Simulation summary

Q: What does rev-vdW-DF2 on r2SCAN+rVV10 geometries give for one N2 molecule in a-SiOₓ (x = 1.5, Si44O66 model) (remark: not checked against measurements; the glass is a bond-switching model; in some cells the top is approximate, as no saddle converged, or a lower site may be missing)?
A: The overall diffusion barrier along the optimal minimum-energy path (MEP) through the glass, referenced to the lowest-energy site (5-cell median) is 1.27 eV.